Simulation summary

[rev-vdW-DF2] clean Si(001)-2×1, band of the Si-H stretch of SiH bonded to three Si (one mode per cell) at the reacting site after the step SiH3CH3(g) → SiH2CH3* + H* (at neighbouring atoms of two dimers in one row (bare Si and bare Ge)), 2.4 nm² cell (remark: the product may have lower forms): harm. freq. = 2062 cm-1
[HSE06-D3(BJ)] (0001)-oriented α-Al₂O₃ with a hydroxylated surface (15.3 bridging OH sites/nm²), band of the O-H stretch of OH bonded to two Al (the higher in wavenumber of 2 such; 3 modes per cell) at the reacting site before the step O-H* + SiMe3Cl → O-SiMe3* + HCl, simulation cell of 1.4 nm² (remark: such values missed their lab check in r2SCAN+rVV10): intensity-weighted mean harmonic frequency = 3936 cm-1
[RPBE at r2SCAN's lattice] ferroelectric orthorhombic HfO₂, nearest-neighbor Hᵢ–v_O pair, charge +1, at a 3-fold site of O, C1 symmetry, local vibrational mode: the 3rd highest of 3 (remark: the H fills the vacancy; may lie within the host's longitudinal optical band): harm. freq. = 794 cm-1
[rev-vdW-DF2] β-Si3N4(0001) with 6.0 F and 6.0 NH per nm², band of the N-H stretch of NH bonded to two Si (9 modes per cell), simulation cell of 1.5 nm² (remark: such values missed their lab check in r2SCAN+rVV10): intensity-weighted mean harmonic frequency = 3428 cm-1
[DFT (r2SCAN)] quartz (SiO₂) in P3₂21, nearest-neighbor Hᵢ–Hf_Si pair, charge -1, C1 symmetry, local vibrational mode: the 4th highest of 4, mostly of atoms other than the defect's H, in a phonon gap (remark: its lab check passed, but had no case like this): harm. freq. = 913 cm-1